MACE-MPA-0 (machine-learned potential) run on KScO2 (R-3m), +1.6% equibiaxial strain in (0001) (remark: without LO-TO splitting) finished: ω_max(Γ) = 487 cm⁻¹
DFT (PBE) run on TiO2 (R32) (remark: without LO-TO splitting) finished: ω_max(Γ) = 916 cm⁻¹ [measured: TiO2 (rutile, P42/mnm): highest zone-centre phonon = 826 cm⁻¹ (B2g, highest Raman-active mode)]
PET-MAD-S 1.6 (machine-learned potential) run on TiSiO4 (Cmmm), +1.5% equibiaxial strain in (010) (remark: without LO-TO splitting) finished: ω_max(Γ) = 844 cm⁻¹
PET-OMAD-S (machine-learned potential) run on ZrTaC2 (R-3m) (remark: without LO-TO splitting) finished: ω_max(Γ) = 685 cm⁻¹